Computed values

cubic Na4Si3B3O12Cl (P-43n) by r²SCAN+rVV10 → static dielectric constant 6
L12 YPt3 by r2SCAN → share of sunlight that a flat surface absorbs 44 %, plasmonic quality −ε1/ε2 at 633 nm 0.00, reflectance at 633 nm 50 %, transmittance of daylight through a film 10 nm thick 12 %, contrast of the reflectance between polarisations at 633 nm 0 points, mean ε2 of the transitions between bands from 800 to 2500 nm 15.6
tetragonal La2YAl2 (P4/mbm) by r2SCAN → formation energy -0.3 eV/atom
BaHBr (P4/nmm) by r²SCAN+rVV10 → net magnetic moment 0.0 μB/atom
orthorhombic NaAuTe (Cmme) by HSE06 with spin-orbit coupling → theoretical band gap 1.9 eV
orthorhombic BaSiN2 (Cmce) by r2SCAN → static dielectric constant 15
cubic LiRhPdGe (F-43m) by r2SCAN → net magnetic moment 0.0 μB/atom
Sc2CrO6 (C2/c) by r2SCAN → volume 11 Å³/atom
tetragonal Li4Mg2GaAl (P-4m2) by PBE → volume 18 Å³/atom
LiCo2Al4 (P4/mmm) by r2SCAN → net magnetic moment 0.0 μB/atom
AgCd2InSe4 (Pmn21) by r²SCAN+rVV10 → volume 28 Å³/atom
hexagonal tripotassium arsenide (P63/mmc) by HSE06 → theoretical band gap 0.7 eV
LiGa2Al2 (I4/mmm) by r2SCAN → phonon-limited resistivity at 300 K along the best direction in r2SCAN 5.37 μΩ cm, ratio of the highest to the lowest resistivity by direction in r2SCAN 3.07, phonon-limited resistivity at 77 K by Ziman's formula in r2SCAN 1.07 μΩ cm, rise of the phonon-limited resistivity with temperature at 300 K in r2SCAN 0.37 % per K, Drude lifetime of the electrons at 300 K in r2SCAN 7.8 fs, plasma energy in r2SCAN 9.54 eV
monoclinic TaW2S6 (Cm) by optB88-vdW → net magnetic moment 0.0 μB/atom
LuHgSI (Pmmn) by r²SCAN+D4 → density-of-states mass of the electrons 1.21 mₑ, electrons' least distance to the next band, among the states near their edge 0.31 eV, electron mass in the lightest direction 0.33 mₑ, electron mass in the heaviest direction 12.16 mₑ, electrons' distance to the next band at their edge 0.44 eV, density-of-states mass of the holes 3.57 mₑ
rhombohedral cadmium carbodiimide (R-3m) by HSE06 → theoretical least direct gap 3.75 eV